DFT results

Calculations on Rh(acac)(cod) adsorbed on Rh(111) precovered with 4.5 C2H5 per nm² (1.57 nm² cell, acac: acetylacetonate, cod: 1,5-cyclooctadiene) with rev-vdW-DF2 yield a longest C-C bond length within the adsorbate of 1.54 Å, a Rh-O bond length within the adsorbate of 2.05 Å, a C-O bond length within the adsorbate of 1.28 Å and a longest Rh-C bond length within the adsorbate of 2.12 Å.

Calculations on a substitutional Hf atom in cubic diamond (carbon) (zero net charge) with r2SCAN + T-matrix (remark: not checked against measurements) yield a lowest resonant phonon-scattering frequency (sharp or broad, from the scattering phase shifts) of 3.4 THz.

Calculations on a Zn atom (with a share of the trapped electrons; neighbours O at 1.96 and 2.01 Å; nearest metal Zn at 2.45 Å; 1.54 Å from the defect) at an O vacancy with one H 3.9 Å away (charge -1; as H on metal; the missing O was bonded to 1 Ga and 3 Zn; the metals nearest to the vacant site are Zn at 1.5 Å, Zn at 1.6 Å, Zn at 1.8 Å, Zn at 2.0 Å and Zn at 3.3 Å) in amorphous Ga-Zn-O with Ga:Zn = 1:2 with LAK on r2SCAN geometries (remark: such values missed their lab check; a learned potential made the glass; metals trap two of the electrons, and in HSE06 such forms are almost never as stable as charge +1) yield a quadrupole coupling C_Q of ⁶⁷Zn of 44.7 MHz and a field-gradient asymmetry η of 0.28.

With RPBE//r2SCAN+rVV10, we obtain for the reaction Sc(NMe2)3* → Sc vacancy + Sc(NMe2)3(g) at a top Sc atom (originally bonded to 6 F) on ScF3(100) at its sixfold site (1.62 nm² cell) (remark: not checked against measurements; a state may be metastable; includes a rearrangement of the surface; the vacancy's form may be peculiar to r2SCAN+rVV10) a desorption energy of the etch product of 1.88 eV.

With GGA-PBEsol, we obtain for Bi diffusion along the coincidence interface of Cu(111) with Si-terminated 3C-SiC(111) (matched at 13:9 surface cells, rotated by 13.9°, SiC strained by -1.4% and -1.4%) (remark: the same calculation in r2SCAN missed its lab check; an idealized interface) an energy of the substitutional Bi above the most stable state of Bi there of 0.00 eV and an energy of the pair of substitutional Bi and a vacancy on Cu sites above the most stable state of Bi there of 0.61 eV.

With GGA-PBEsol, we obtain for Σ3 (112)[11̄0] symmetric tilt grain-boundary diffusion of the substitutional Zr–vacancy pair, vacancy on Al sites, in CsCl-type IrAl (remark: not checked against measurements) a migration barrier (along [1-10]) of 3.20 eV, a migration barrier (along [11-1]) of 3.98 eV, a migration barrier in the easiest direction minus the bulk's of -0.08 eV and a migration barrier in the easiest direction minus the bulk's, plus the segregation energy of -0.81 eV.

With r2SCAN+rVV10, we obtain for an Al atom (in C3H9AlN; bonded to N, and to O and 2 Ir of the surface) of reacted AlH3(NMe3) (split into C3H11AlN (on Ir and O) and H (on Ir)) on Ir(111), with a quarter layer of O in fcc hollows (2×2) (coverage 0.98 per nm²) (remark: other products may be lower) a bond length Al-N of 1.99 Å, a bond length Al-O (to the surface) of 1.71 Å, a bond length Al-Ir (to the surface) of 2.47 Å and a height above the adsorbate-free surface's top heavy atom of 0.8 Å.

Calculations on Al(N(CH₃)₂)(C₂H₅)* → Al(C₂H₅)* + N(CH₃)₂* on the Al-terminated D0_23-ZrAl₃(110) surface with RPBE//rev-vdW-DF2 yield an activation barrier from the adsorbed reactant of 0.56 eV.

Calculations on the gas-phase dissociation YCl2(OSiMe3)⁻ → YCl2⁻ + OSiMe3 with ωB97M-V//ωB97X-D3(BJ) (remark: not checked against measurements) yield a dissociation energy at 0 K of 5.36 eV.

With DFT-LDA, we obtain for Ba-substituted polar orthorhombic Hf₀.₅Zr₀.₅O₂ with Ba on 6.25% of cation sites and 3.12% of the O sites vacant to compensate it (lattice-matched to the polar phase's (001) plane under -2% biaxial strain, own minimum-energy orientation, cation disorder from a single Hf₁₅Zr₁₅Ba₂O₆₂ SQS) (remark: not checked against measurements) an energy relative to the polar Pca21 film of -22.6 meV per formula unit.

Calculations on an N dangling bond (backed by two Si) with Se in place of the N near the interface of nitrided SiO2 on Si(110) (depth in Si = 0.2 Å, relative to interface 2) with HISS (remark: one site in one model; the defect moves or rebonds away from this site; not checked against measurements) yield a passivation reaction energy (negative if exothermic) exchanging atoms with trigonal Se and N2 molecules (Fermi level at mid-gap of Si) of 0.78 eV.

Calculations on Al-site Ga neighboring Al-site Y in sapphire (aluminum oxide) (charge -2, atom: O with 2 Al at 1.74 to 1.75 Å and 1 Y at 2.15 Å, 2.1 Å from the defect) with r²SCAN yield a Bader charge of O (ground state) of -1.60 e and a change in the Bader charge of O (from the perfect crystal) of 0.08 e.

With r²SCAN, we obtain for N3≡Ga• + NH₂ near the polar-face Si₃N₄/GaN interface (depth 0.6 Å in the GaN, Ga-polar (0001) face against Si₃N₄, interface 1) (remark: one site in one model; the defect moves or rebonds away from this site; the site was built around H, so may be tight; a lower structure may be missing; the passivant also bonds to other atoms; its depth differs with its charge; not checked against measurements) a binding energy (positive if bound) relative to a free NH2 radical (Fermi level at the CBM of GaN) of 3.86 eV.

With B3LYP-D4/C-PCM, we obtain for the second transition state in the aqueous cleavage of the In-O bond of In(OH)2(H2O)-OZn(OH)(H2O)2 (a cluster model of an oxide of In, Ga, Zn or Sn, such as IGZO or ITO) by H2O2 (keeping its O-O bond) (3 further explicit waters, etchant at 1 mol/L, a path on which the metal first binds the new group; at this point: H transfer) a magnitude of the imaginary frequency of 246 cm-1.

Calculations on the band of the C-C stretch of CH bonded to two C and Ru (mixed with the bend of CH bonded to two C and Ru; the lower in wavenumber of 2 such; 2 modes per cell) at the reacting site before the step O-Ru(EtCp)* + N2H4 → O-Ru(NHNH2)* + EtCpH (earlier: Ru(EtCp)(dmpd) binds at O-H and loses dmpd as Hdmpd; dmpd = 2,4-dimethylpentadienyl) on OH-terminated α-cristobalite SiO₂(101) with 4.9 single Si-OH groups per nm² (supercell cross-section 1.6 nm²) with r2SCAN+rVV10 (remark: such values missed their lab check in r2SCAN+rVV10) yield a harmonic wavenumber of the band's lowest mode of 1374 cm-1 and a harmonic wavenumber of the band's highest mode of 1407 cm-1.

With PBEsol ΔSCF on HSE06 geometries, we obtain for a Hf atom (bonded to 7 O at 1.96 to 2.43 Å; 1.9 Å from the defect's centre; 4.8 Å into the amorphous HfO2 from the interface) at an O vacancy (charge +2; 3.7 Å into the amorphous HfO2 from the interface) in a stack of amorphous HfO₂/amorphous InGaZn₄O₇ heterostructure (remark: atoms' shifts narrowly missed their lab check; one small model of the interface; includes a wider rearrangement of the stack; atoms move off their sites; the defect has rebonded away from its first site; the frozen core made Hf's shifts 21% too large in test molecules) a core-level Hf 4f binding-energy shift (relative to the same atom without the defect) of 0.41 eV, an initial-state part of the Hf 4f shift (relative to the same atom without the defect) of 0.41 eV and a final-state (screening) part of the Hf 4f shift (relative to the same atom without the defect) of 0.00 eV.